Simulation summary

cubic niobium in Im-3m, [110] tensile deformation with full transverse and shear relaxation / r²SCAN (remark: the structure may change to another form before the highest stress) / interatomic distance for the most elongated Nb–Nb neighbor pair under 3.1% tensile strain: 2.923 angstrom / interatomic distance for the most elongated Nb–Nb neighbor pair under 3.8% tensile strain: 2.935 angstrom / interatomic distance for the most elongated Nb–Nb neighbor pair under 5% tensile strain: 2.957 angstrom / interatomic distance for the most elongated Nb–Nb neighbor pair under 7.5% tensile strain: 2.999 angstrom / interatomic distance for the most elongated Nb–Nb neighbor pair under 10% tensile strain: 3.042 angstrom / interatomic distance for the most elongated Nb–Nb neighbor pair under 12.5% tensile strain: 3.087 angstrom